Simulation summary

Within r2SCAN meta-GGA, Bi₅Ru₂O₁₂ (C2/m, no. 12) is found to have a G of 44.3 GPa, an elastic modulus (E) of 118 GPa, a Poisson's ratio (μ) of 0.33, a mass density of 8.73 g cm⁻³, a bulk modulus (K) of 113 GPa and an AU of 1.1. Within r2SCAN meta-GGA, Sc₂ZrNi₃ (Cmmm, no. 65) is found to have a G of 45.1 GPa, an elastic modulus (E) of 120 GPa, a Poisson's ratio (μ) of 0.33, a mass density of 6.21 g cm⁻³, a bulk modulus (K) of 121 GPa and an AU of 0.04. Within r2SCAN meta-GGA, ZrAgZn (P6₃/mmc, no. 194) is found to have a G of 42.8 GPa, an elastic modulus (E) of 114 GPa, a Poisson's ratio (μ) of 0.33, a mass density of 8.31 g cm⁻³, a bulk modulus (K) of 110 GPa and an AU of 1.5. Within r2SCAN meta-GGA, LaRhGa3 (I4mm) is found to have a G of 32.9 GPa, an elastic modulus (E) of 88.1 GPa, a Poisson's ratio (μ) of 0.34, a mass density of 7.57 g cm⁻³, a bulk modulus (K) of 90.9 GPa and an AU of 0.18. Sr₂CaO₃ (Fddd, no. 70) was studied in r2SCAN meta-GGA, where its G equals 64.6 GPa, its elastic modulus (E) equals 159 GPa, its Poisson's ratio (μ) equals 0.23, its mass density equals 4.55 g cm⁻³, its bulk modulus (K) equals 99.4 GPa and its AU equals 0.02. Ni₂CuGa₂ (P4/mbm, no. 127) was studied in r2SCAN meta-GGA, where its G equals 48.1 GPa, its elastic modulus (E) equals 131 GPa, its Poisson's ratio (μ) equals 0.36, its mass density equals 8.58 g cm⁻³, its bulk modulus (K) equals 159 GPa and its AU equals 1.4. Within r2SCAN meta-GGA, Zr3Ni2Si4 (C2/m) is found to have a G of 91.5 GPa, an elastic modulus (E) of 232 GPa, a Poisson's ratio (μ) of 0.27, a mass density of 6.06 g cm⁻³, a bulk modulus (K) of 165 GPa and an AU of 0.20. V5WRu2 (I4/mmm) was studied in r2SCAN meta-GGA, where its G equals 101 GPa, its elastic modulus (E) equals 269 GPa, its Poisson's ratio (μ) equals 0.32, its mass density equals 9.82 g cm⁻³, its bulk modulus (K) equals 253 GPa and its AU equals 0.26.